We ran GGA-PBEsol on the band of the scissor of CH2 bonded to C and N (mixed with the scissor of CH2 bonded to two C; 3 modes per cell) at the reacting site after the step O-H* + SiMe3(NC4H8) → O-SiMe2(NC4H8)* + CH4 on (101)-oriented alpha-cristobalite SiO2 with 4.9 Q3 Si-OH surface sites per nm² (cell covering 1.6 square nanometres) (remark: not checked against measurements; the product may have lower forms) and found that its infrared intensity (per cell, field normal to the surface) is 6.0 km/mol.